{"compound": "Rb2SrZn2S4", "space_group": "#12", "system": "lattice parameters set to Cs2SrZn2S4 values", "method": "HSE06", "calculated band gap [eV]": 3.23}
{"compound": "Ru2Al3", "space_group": "I4/mmm", "system": "at 5 GPa", "method": "r2SCAN", "atomic volume [Å^3/atom]": 13.2}